DFT-r2SCAN gives O interstitial migration in MoSi$_{2}$ (I4/mmm, No. 139) (remark: not checked against measurements) an activation energy for migration in the (001) plane neglecting zero-point energy of 0.90 eV and an E$_{m}$ in the (001) plane (incl. ZPE) of 0.86 eV.
PBEsol on rescaled r2SCAN geometries gives B interstitial migration in Nb$_{4}$N$_{3}$ (I4/mmm, No. 139) (via a kick-out step in which B replaces a lattice N atom) (remark: not checked against measurements; a lower path may have been missed) an activation energy for migration in the (001) plane neglecting zero-point energy of 4.73 eV and an E$_{m}$ in the (001) plane (incl. r2SCAN ZPE) of 4.69 eV.
PBEsol on rescaled r2SCAN geometries predicts that Ar interstitial migration in TiAlN$_{2}$ (I4$_{1}$/amd, No. 141) (in its equilibrium configuration Ar kicks out a host N atom and occupies its site) (remark: not checked against measurements; the small cell strains the interstitial, raising its energy; the small cell strains the saddle, raising its energy; by separate channels that join only at a higher energy) has an activation energy for migration in the (001) plane neglecting zero-point energy of 2.69 eV and an E$_{m}$ in the (001) plane (incl. r2SCAN ZPE) of 2.68 eV.